Computed values

Formula  Symmetry  Case  Functional  Remark  Result
corundum (aluminum oxide)  -  complex of a La atom occupying an Al lattice site and a Ge atom occupying an Al lattice site, minimum-energy configuration at every charge state  DD-r²SCAN  not checked against measurements  relaxation volume of the defect with charge +2, electron chemical potential at the VBM 20.3 Å^3; relaxation volume for q = +2, EF at the CBM 36.4 Å^3
hydroxylated m-HfO2 (-111) with 2.3/nm² terminal OH and 2.3/nm² bridging OH, subsequently modified by adding HCl (0.8/nm²)  -  recoil ejection of Cl from the surface, single trajectory, topmost Cl bonded to 1 surface Hf atom and given 6.114 eV of kinetic energy along the outward normal, 1.31 nm² supercell, T = 0 K  r²SCAN molecular dynamics  -  sphere-integrated magnetic moment on the Cl after 10.3 fs 0.00 Bohr magnetons; sphere-integrated magnetic moment on the Cl after 19.3 fs 0.00 Bohr magnetons; sphere-integrated magnetic moment on the Cl after 29.8 fs 0.00 Bohr magnetons; sphere-integrated magnetic moment on the Cl after 40.3 fs 0.00 Bohr magnetons; sphere-integrated magnetic moment on the Cl after 52.3 fs 0.00 Bohr magnetons
the gas-phase dissociative electron attachment e⁻ + Pd(NH2)(hfac) → Pd(NH2) + hfac⁻  -  hfac: hexafluoroacetylacetonato  PBE0-D3(BJ)//ωB97X-D3(BJ)  not checked against measurements  minimum energy thermochemically required for the reaction at 0 K -0.82 eV
Si0.5Ge0.5(100) with each dimer bearing OH at its Si end and H at its Ge end, on alternating sides from dimer to dimer along the row  -  band of the Ge-H stretch of GeH bonded to three Si (one mode per cell) at the reacting site after the step O-H* + MoO2Cl2 → O-MoO2Cl* + HCl, A_cell = 1.2 nm²  r²SCAN+rVV10  one random arrangement of the alloy; the product may have lower forms  average length of the stretching bonds 1.536 Å; bond-parallel Cartesian force constant k∥ between the two bonded atoms 15.4 eV/Å²
amorphous InZnO_x (In/Zn = 5/1)  -  O atom (neighbours In at 2.08 Å (which has 5 O), In at 2.09 Å (5 O), Zn at 2.18 Å (5 O), In at 2.38 Å (5 O); 1.88 Å from the defect) at an O vacancy (charge +2; the missing O was bonded to 2 In and 1 Zn; nearest metals Zn at 2.3 Å, In at 2.3 Å, In at 2.5 Å, Zn at 3.0 Å and Zn at 3.1 Å)  r²SCAN with half a core hole  such values missed their lab check; a learned potential made the glass  ΔE_onset (O K-edge XAS, relative to the same atom without the defect) 0.43 eV; O K-edge absorption centroid shift relative to the same atom without the defect -0.22 eV
hexacoordinate site on the (100) face of ScF3  -  ligand transfer F* + AlCl(CH3)2 → Cl* + AlF(CH3)2, which hands Cl to a top Sc atom (originally bonded to 6 F), A = 1.62 nm² per surface cell  r²SCAN+rVV10  not checked against measurements  adsorption energy of the unreacted molecule (negative = exothermic) -2.36 eV; reaction energy at infinite separation of both reactants and products -0.17 eV; reaction energy with products still adsorbed, relative to the separated reactants -2.74 eV; desorption energy of the gaseous reaction product 2.56 eV
CH3CH2OH(ad) → CH3CHOH(ad) + H(ad) on Mo(110) with toluene precoverage 1.1 nm⁻²  -  lateral cell area: 1.75 nm²  RPBE//rev-vdW-DF2  -  energy barrier for the surface reaction from the adsorbed initial state 0.84 eV; Ea of the reverse step, with the products adsorbed apart as the reference 1.05 eV
F at a subsurface interstitial site of Al-terminated NiAl(100)  -  least strongly bound atom of the F adlayer (4.5 nm⁻², 3 per cell), lowest-energy site at a depth of 2.15 to 4.3 Å, other adatoms remaining on the surface  BEEF-vdW on rescaled rev-vdW-DF2 geometries  the same calculation in rev-vdW-DF2 missed its lab check on pure metals; reference state: metastable, as a structure with another adatom moved lies lower  energy relative to adsorbed F 4.71 eV
antimony(III) telluride  -  Sb primary knock-on atom (PKA), tetradymite structure, recoil atom with 6 Te bonds, 140-atom supercell at 0 K, r2SCAN+rVV10 equilibrium lattice, kicked along [-0.07 1 -0.93 -0.04], 44° off the nearest bond, line of flight 2.0 Å from the Sb atom 3.8 Å ahead, one trajectory, recoil energy 9.95 eV  PBEsol on r²SCAN geometries  not checked against measurements  trajectory's peak potential energy above that of the defect-free crystal 6.37 eV
5 Ti(CH3CH(CH3)O)4 + 6 Si2Cl6 → Ti5Si3 + 9 SiCl4 + 20 CH3C(CH3)O + 10 H2 (Ti5Si3 solid, all other species gaseous)  -  -  r²SCAN+rVV10//rev-vdW-DF2  this method missed its lab check, putting depositions too far uphill  reaction energy (electronic) 31.66 eV; Gibbs free energy of reaction at 200 °C and 1 bar partial pressure of each gas 7.77 eV; Gibbs free energy of reaction at 300 °C and 1 bar partial pressure of each gas 3.57 eV; Gibbs free energy of reaction at 400 °C and 1 bar partial pressure of each gas -0.61 eV
wurtzite AlN  P63mc  P on Al's site, net spin 1 μB at charge +1 and 0 μB at charge 0, in a metastable form at charge 0  HISS  one charge is never the lowest (negative U); such values missed their lab check  E_rel (q = +1, from the q = 0 geometry) 2.15 eV; E_rel (q = 0, from the q = +1 geometry) 2.53 eV
SiMe3(NMe2) adsorbed on fluorinated anatase TiO2(001), with 4.7 terminal F per nm²  -  undissociated, 0.78 molecules/nm²  r²SCAN+rVV10  the real surface's reconstruction is left out  deformation energy of the surface 0.92 eV; E(adsorbate in adsorbed geometry) − E(relaxed free adsorbate) 0.31 eV; interaction energy between the deformed adsorbate and the deformed surface -2.58 eV; nonlocal correlation contribution to the adsorption energy (dispersion) -0.63 eV
F-43m InSb host with mercury incorporated at 3.12% of the indium lattice positions (4.5×10²⁰ cm⁻³)  -  periodic doping, neutral charge state, lattice vectors held at pristine r2SCAN+rVV10 values, SOC off  r2SCAN  not checked against measurements  rms hole–defect scattering matrix element of the dopant multiplied by supercell volume Ω, for q = 0.48 Å⁻¹ at 0.25 eV from the valence band maximum 74 eV Å³
gas-phase reaction Hf(CH3O)(MeCp)2(CH3) + cyclo[OSiH2OSiH2OSiH2] → Hf(OSiH2OSiH2OSiH2CH3)(CH3O)(MeCp)2  -  second reactant: a molecular model of a siloxane ring of three Si; surface modeled: silica  ωB97X-D3(BJ)  -  q(Hf) (Hirshfeld, product) 0.63 e; Hirshfeld atomic charge of the silicon at the reaction centre in the product 0.42 e
β-silicon nitride  -  complex of a Si antisite on the N site and an Al atom occupying a Si lattice site, minimum-energy configuration at every charge state  DD-r²SCAN  the pair may not be bound; not checked against measurements  E(2+/0) - E_VBM 2.40 eV; d(ET − EV)/dp, +2/0 level 30 meV/GPa; pressure coefficient of the (+2/0) transition level relative to the conduction band, as depth below the CBM -15 meV/GPa
dissociation step *Ir(CO)3 → *Ir(CO)2 + *CO on the (100) facet of Ir  -  -  harmonic transition-state theory on RPBE//rev-vdW-DF2  -  lg(k_fwd/s⁻¹) at 200 °C 13.0; lg(k_fwd/s⁻¹) at 300 °C 13.1; lg(k_fwd/s⁻¹) at 400 °C 13.1; log₁₀(k_−1/s⁻¹), reverse step, per site with θ = 1 for each reacting adsorbate, T = 300 °C 7.9
HZO  No. 7  Fe atom occupying a Hf lattice site, total magnetic moment 4 μB for q = +2 and 5 μB for q = +1, metastable configuration at q = +2  r2SCAN  the same atoms are lower as another defect; may be a broken-symmetry spin state; the spin is unsure; a lower electronic state was found; the carrier changes its orbital on the way; from an extrapolated curve; such barriers missed their lab check, and real ones can be far lower  electron capture barrier Eb (classical, CCD, initial charge state q = +2) 2.13 eV; ΔEb for e⁻ capture (Marcus), initial charge state +2 1.83 eV
H/Ge(111) at a coverage of one H on every top-layer Ge atom  -  etch step (*Ge)SiF3 → *GeF + SiF2(g) (SiF2 leaving), 1.25 nm² slab model  r²SCAN+rVV10  -  bond length d_Ge–F in the product for the bond formed in the reaction 1.77 Å
bare (100) face of TiN  -  Si atom (bonded to 4 Br, and to N of the surface) of intact adsorbed SiBr4, adsorbed at a surface density of 0.86 × 10¹⁴ per cm²  PBEsol ΔSCF on r²SCAN+rVV10 geometries  its lab check passed, but had no case like this; partly dissociated, with a bond stretched by over 18%; at best metastable, as a reacted form is lower  Si 2p3/2 core-level binding energy relative to EF (calibrated against one experimental peak) 100.93 eV
titanium trialuminide  No. 139  vacancy-mediated Be diffusion, Al-site substitutional–vacancy pair, vacancy also on the Al site  r2SCAN  this method missed its lab check  activation energy of diffusion at a fixed vacancy concentration 1.14 eV
reaction of BCl2F with HF to form BClF2 and HCl in the gas phase  -  -  ωB97M-V//ωB97X-D3(BJ)  -  H(products) − H(reactants) at 298 K -65.8 kJ/mol; Gibbs free energy of reaction at 100 °C and 1 bar -66.3 kJ/mol; Gibbs free energy of reaction at 200 °C and 1 bar -66.3 kJ/mol; Gibbs free energy of reaction at 300 °C and 1 bar -66.3 kJ/mol; Gibbs free energy of reaction at 400 °C and 1 bar -66.2 kJ/mol
SiH3Cl adsorbed on the Cp-precovered, Ni/Si-terminated NiSi(111) surface (1.9 Cp/nm²)  -  lateral cell area: 1.54 nm²  rev-vdW-DF2  this method missed its lab check on clean surfaces; an adsorbed state may be short-lived  adsorbate binding energy (negative = attractive) -0.52 eV
Si dangling bond (backed by three O) with added H near the interface of SiO2 on Si0.75Ge0.25(001) strained to Si  -  z = 3.6 Å into amorphous SiO2, with z = 0 at interface 2  HSE06  one site in one model; a lower structure may be missing; this method missed its lab check  binding energy of H relative to an interstitial H 5.4 Å into the amorphous SiO2, EF at the valence-band maximum of Si0.75Ge0.25 (positive = bound) 3.35 eV; binding energy of H referenced to interstitial H (5.4 Å into the amorphous SiO2), Fermi energy at mid-gap of Si0.75Ge0.25, positive = bound 3.80 eV; H dissociation energy to an interstitial site 5.4 Å into a-SiO2, EF at the Si0.75Ge0.25 CBM (positive if bound) 3.64 eV
amorphous In-Ga-Zn-O (In:Ga:Zn = 1:1:2)  -  nearest metal to an H on metal at an O vacancy holding two H (charge 0)  HSE06 ΔSCF on r²SCAN geometries  not checked against measurements; a learned potential made the glass; some sites include a lasting rearrangement of the glass  Zn 2p core-level binding energy shift relative to the Zn average in the defect-free film (maximum over 7 sites where the atom is Zn) 0.51 eV; 1-sigma scatter of the Zn 2p core-electron binding energy shift (ΔCEBE) across 7 sites where the atom concerned is zinc 0.35 eV
gaseous IrO(OH)2  -  name: dihydroxooxoiridium  G0W0@ωB97X-D3(BJ)//ωB97X-D3(BJ)  not checked against measurements  IE of occupied level 1, numbered from the top with degenerate levels merged 9.4 eV; IE of occupied level 2, numbered from the top with degenerate levels merged 9.7 eV; IE of occupied level 3, numbered from the top with degenerate levels merged 9.9 eV; IE of occupied level 4, numbered from the top with degenerate levels merged 10.0 eV; IE of occupied level 5, numbered from the top with degenerate levels merged 10.3 eV; IE of occupied level 6, numbered from the top with degenerate levels merged 12.3 eV
H_i defect in amorphous In-Ga-Zn oxide, cation ratio In:Ga:Zn = 1:3:6  -  sample #8, 154 atoms  HSE06 (relaxed in HSE06) + transition-state theory with r²SCAN prefactors  a learned potential made the glass; the activation energy is too high, to judge by measurements  log₁₀(D₀ / cm² s⁻¹) for charge state +1, 100–400 °C -0.9
SiO2 (amorphous, surface OH: 4.1 nm⁻²)  -  band of the Mo-Cl stretch of Cl bonded to Mo (one mode per cell) at the reacting site after the step O-H* + O-MoCl4* → (O)2MoCl3* + HCl (earlier: MoCl5 binds at O-H and loses Cl as HCl), A_cell = 1.5 nm²  PBEsol  one small patch, and a learned potential made the glass; another conformer than in r2SCAN+rVV10; the product may have lower forms  average length of the stretching bonds 2.282 Å
HfO2/SiO2 (IL)/Si(001)  -  Si atom (bonded to 4 Si at 2.36 to 2.39 Å; 5.6 Å from the defect's centre; 1.8 Å into the Si from the Si/SiO2 interface at the channel's upper face) at interstitial H (charge -1; 1.4 Å into the amorphous SiO2 from the Si/SiO2 interface at the channel's upper face) in a stack  r²SCAN ΔSCF on HSE06 geometries  atoms' shifts narrowly missed their lab check; one small model of the interface; the frozen core made Si's shifts 12% too large in test molecules  Si 2p binding energy shift with respect to the same atom without the defect -0.28 eV
amorphous In2O3  -  In atom (bonded to 6 O; 3.59 Å from the defect) at an O vacancy holding one H (charge -1; as H on metal; the missing O was bonded to 4 In; nearest metals In at 1.9 Å, In at 2.2 Å, In at 2.4 Å, In at 2.4 Å and In at 3.4 Å)  LAK on r²SCAN geometries  such values missed their lab check, which had only other elements; a learned potential made the glass; it may ionize in a larger cell; metals trap two of the electrons, and in HSE06 such forms are almost never as stable as charge +1; includes a lasting rearrangement of the glass  ¹¹⁵In C_Q 114 MHz
bare WC(0001), ending in W  -  ordered monolayer of the carboxylic acid C19H38O2 (R-COOH → RCOO* + ½ H2, R = octadecyl), areal density 3.9 nm⁻², 2-molecule supercell  BEEF-vdW on rev-vdW-DF2 geometries  this kind of calculation missed its lab check; such changes were mostly too negative; a carboxylate has bent over, and binds through its carbon too  ΔΦ -1.26 eV
surface reaction Rh(CH2CHCH2)3(ads) → Rh(CH2CHCH2)2(ads) + CH2CHCH2(ads) on NH-covered Rh(111) (3.8 NH per nm²)  -  lateral cell area: 1.57 nm²  harmonic transition-state theory on rev-vdW-DF2  this method missed its lab check on clean surfaces' barriers; only an estimate, as no saddle converged; may be too fast, as any rise to the separated fragments isn't counted  lg(k_fwd/s⁻¹) at 200 °C 6.8; lg(k_fwd/s⁻¹) at 300 °C 7.9; lg(k_fwd/s⁻¹) at 400 °C 8.7
C_Si–F complex near the interface between SiO2 and the polar faces of 4H-SiC  -  interface 1 (SiO2 on the silicon face, (0001), of 4H-SiC), 5.8 Å into the 4H-SiC  r2SCAN  one site in one model; a metastable level in HSE06; the same calculation in HSE06 missed its lab check  E(+1/0) − EV in terms of the 4H-SiC valence band edge 1.50 eV; E(0/-1) − EV in terms of the 4H-SiC valence band edge 1.25 eV